[PBEsol] AlGeTe3, neutral vacant aluminum site in a sheet, 40-atom supercell (remark: doubtful): workfunction = 5.28 eV
[r2SCAN+D3(BJ)] Zr2ZnSi (Amm2), (010) surface, 7.6 Å film: workfunction = 3.84 eV
[r2SCAN] tetragonal AsLaPdRhSb (P4/nmm, tetragonal), (100) facet, film thickness 17.9 Å: workfunction = 4.15 eV
[PBEsol] monoclinic intermetallic PtAg2 (P2/m, monoclinic), (100) facet, film thickness 20.8 Å: workfunction = 4.96 eV
[r2SCAN+SOC] orthorhombic barium indium arsenide BaInAs (Pnma, orthorhombic), (100) facet, film thickness 7.8 Å: workfunction = 3.34 eV
[MS-PBEl] L21 Au2GdIn, (110) facet, film thickness 4.9 Å: workfunction = 3.74 eV
[HSE06] hexagonal intermetallic MoPt3Ni3 (P63/m, hexagonal), (0001) facet, film thickness 6.4 Å: workfunction = 5.30 eV
[r2SCAN] tetragonal intermetallic La4YSn3 (I4/mcm, tetragonal), (101) facet, film thickness 13.9 Å: workfunction = 3.08 eV
[MS2] rhombohedral HfTe2 (hafnium ditelluride) (R-3m, rhombohedral), nanosheet, 2-layer (remark: doubtful): workfunction = 4.89 eV
[LDA+SOC] orthorhombic Ga (gallium) (Cmcm, orthorhombic), (010) facet, film thickness 16.0 Å: workfunction = 4.55 eV [measured: Ga (Cmce): work function = 4.16 eV (mean of literature values, surface cleanliness less certain)]
[r2SCAN] Fe2Ir (C2/m), (100) surface, 4.2 Å film: workfunction = 4.36 eV
[r2SCAN+rVV10] orthorhombic vanadium tungsten silicide VW2Si6 (Immm, orthorhombic), (010) facet, film thickness 11.7 Å: workfunction = 4.58 eV
[optB86b-vdW] palladium gold antimonide PdAuSb2, (10-10) surface slab, approx. thickness 15 Å, As instead of the outermost Sb: workfunction = 4.96 eV
[PBEsol] rhombohedral intermetallic Ir3Cu2 (R-3m, rhombohedral), (10-11) facet, film thickness 6.9 Å: workfunction = 5.13 eV
[rMS-RPBEl] orthorhombic intermetallic BaAu (Pnma, orthorhombic), (100) facet, film thickness 4.1 Å: workfunction = 1.73 eV
[r2SCAN+D3(BJ)] tetragonal ZrTe (zirconium monotelluride) (P4/nmm, tetragonal), nanosheet, 3-layer: workfunction = 3.61 eV